First-principles data

| crystal | space group | method | result |
|---|---|---|---|
| Pu2Cl2F3 | C2/m, monoclinic | r2SCAN shifted to the HSE06 gap | refractive index at 589 nm 2.00 |
| ZrY3O6 | R-3, rhombohedral | r2SCAN shifted to the HSE06 gap | refractive index at 589 nm 1.75 |
| BiSc2OsO8 | Cmmm | r2SCAN shifted to the HSE06 gap | refractive index at 589 nm 3.09 |
| Mo2LaCaO6 | Pm, monoclinic | r2SCAN+U shifted to the HSE06 gap | refractive index at 589 nm 2.01; direct absorption at 589 nm 9.3 per μm |
| K3PuBr7 | Cm | r2SCAN+rVV10 shifted to the HSE06 gap | refractive index at 589 nm 1.44; direct absorption at 589 nm 5.0 per μm |
| FrCuMnF6 | P-1 | r2SCAN+U shifted to the HSE06 gap | refractive index at 589 nm (at 56° from b) 1.62; refractive index at 589 nm (at 24° from c) 1.63; refractive index at 589 nm (at 21° from a) 1.66 |
| PdCs2At2Cl4 | I4/mmm, tetragonal | r2SCAN shifted to the HSE06 gap + SOC | refractive index at 589 nm 2.49 |
| PuScRbCl6 | P-31c, trigonal | r2SCAN+rVV10 shifted to the HSE06 gap | refractive index at 589 nm 0.69 |
| BiLaOTe2 | P4/nmm, tetragonal | r2SCAN+rVV10 shifted to the HSE06 gap | refractive index at 589 nm 2.71 |
| NiGa2S4 | C2 | r2SCAN shifted to the HSE06 gap | refractive index at 589 nm (at 28° from b) 2.56; refractive index at 589 nm (at 40° from c) 2.58; refractive index at 589 nm (at 55° from a) 2.73 |
| Cs8Br3Cl4 | C2/m | r2SCAN+rVV10 shifted to the HSE06 gap | refractive index at 589 nm (at 59° from a) 1.35; refractive index at 589 nm (along b) 1.36; refractive index at 589 nm (at 14° from c) 1.38 |
| CrK2RbF8 | P2/m, monoclinic | r2SCAN+U shifted to the HSE06 gap | refractive index at 589 nm (nearly perpendicular to the ab plane) 1.47; refractive index at 589 nm (along b) 1.50; refractive index at 589 nm (at 7° from a) 1.64 |
| Li4FeN2 | P-1 | r2SCAN shifted to the HSE06 gap | refractive index at 589 nm (at 7° from c) 2.46; refractive index at 589 nm (at 10° from b) 2.92; refractive index at 589 nm (nearly perpendicular to the bc plane) 3.60 |
| K2Hg2NiBr8 | C2/m | r2SCAN+U+rVV10 shifted to the HSE06 gap | refractive index at 589 nm (along b) 1.95; refractive index at 589 nm (at 12° from c) 1.97; refractive index at 589 nm (at 28° from a) 2.26 |
| BaF4 | R-3m, rhombohedral | r2SCAN shifted to the HSE06 gap | refractive index at 589 nm 2.26; Abbe number 4.5 |
| NpCr2Na3Se6 | C2/m, monoclinic | r2SCAN shifted to the HSE06 gap | refractive index at 589 nm (along b) 2.33; refractive index at 589 nm (at 18° from a) 2.55; refractive index at 589 nm (at 37° from c) 2.54 |
| Np2CeLi3S6 | C2/m, monoclinic | r2SCAN shifted to the HSE06 gap | refractive index at 589 nm (perpendicular to the ab plane) 2.36; refractive index at 589 nm (along a) 3.25; refractive index at 589 nm (along b) 3.27 |
| NiPdI4 | C2/m | r2SCAN+U+rVV10 shifted to the HSE06 gap | refractive index at 589 nm (nearly perpendicular to the ab plane) 1.68; refractive index at 589 nm (at 3° from a) 2.98; refractive index at 589 nm (along b) 3.43 |
| Fe2LiBr6 | C2/c, monoclinic | r2SCAN+U+rVV10 shifted to the HSE06 gap | refractive index at 589 nm 0.70; efficiency of an ideal solar cell 0.5 μm thick by direct absorption 20.9 % |
| AuPdRb2O4 | Amm2, orthorhombic | r2SCAN shifted to the HSE06 gap | refractive index at 589 nm 1.27 |
| Tl2NiSe2O6 | C2/m, monoclinic | r2SCAN+U+rVV10 shifted to the HSE06 gap | refractive index at 589 nm (at 3° from c) 2.04; refractive index at 589 nm (along b) 2.14; refractive index at 589 nm (perpendicular to the bc plane) 2.17 |
| RhNa6F12 | P-1, triclinic | r2SCAN shifted to the HSE06 gap | refractive index at 589 nm 1.18 |
| Ce5Li5Si4N12 | P-4b2, tetragonal | r2SCAN shifted to the HSE06 gap | refractive index at 589 nm (across c) 2.45; refractive index at 589 nm (along c) 2.39 |
| K4W2OCl10 | I4/mmm | r2SCAN+U+rVV10 shifted to the HSE06 gap | refractive index at 589 nm 1.61 |